Computed values

titanium disilicide (space group Fddd), Mg replacing Si / r2SCAN (remark: not checked against measurements) / Mg impurity formation energy, referenced to bulk Mg and bulk Si: 1.60 eV
hydrogenated amorphous silicon carbonitride (SiCN:H) with 21% H (modelled as Si46N32C26H28), one Kr atom, at one cell's lowest site, centred 2.54 Å from the nearest atom of the undisturbed glass, closest contact Kr to H 2.60 Å / r2SCAN on r2SCAN+rVV10 geometries (remark: not checked against measurements; the glass is a bond-switching model) / E(host + dissolved gas) − E(host) − E(free gas): -0.04 eV
organosilicate glass (SiCOH) with two methyl groups to three Si (modelled as Si27C18O45H54), one H2O molecule, at one cell's lowest site, centred 1.96 Å from the nearest atom of the undisturbed glass, closest contact H to O 2.15 Å / rev-vdW-DF2 on r2SCAN+rVV10 geometries (remark: not checked against measurements; the glass is a bond-switching model) / E(host + dissolved gas) − E(host) − E(free gas): -0.44 eV
interstitial Pd in amorphous Ta4N5, relaxed from the largest voids, mean over sites / PBEsol on r2SCAN geometries (remark: not checked against measurements; a learned potential made the glass; the glass settled further at some sites) / incorporation energy with respect to bulk Pd: 0.35 eV